Simulation summary

crystal  system  method  remark  thermochemical onset at 0 K [eV]
gas-phase dissociative ionization e⁻ + CF3OCF=CF2 → CF3O⁺ (much stretched) + C2F3 + 2 e⁻  parent molecule: perfluoro(methyl vinyl ether)  PBE0-D3(BJ)//ωB97X-D3(BJ)  DFT may falsely share the charge between the ion's pieces  17.37
gas-phase ion-pair formation e⁻ + Hf(MeCp)2Me → Hf(MeCp)2⁺ + CH3⁻ + e⁻  -  r²SCAN-D4//ωB97X-D3(BJ)  not checked against measurements  8.40